Cs2LiYF6 (space group Fm-3m) by r2SCAN0 → calculated minimum vertical gap between the valence and conduction bands 11.04 eV, density ρ 4.69 g/cm3, decomposition energy ΔEd (compound minus competing phases) 38 meV per atom
potassium iron disulfide (space group P2_1/c), element: Fe by PBEsol+U+V → mean linear-response U 5.65 eV, mean linear-response V (metal–ligand) 0.65 eV, d character of the VBM (PBEsol+U+V) 8 %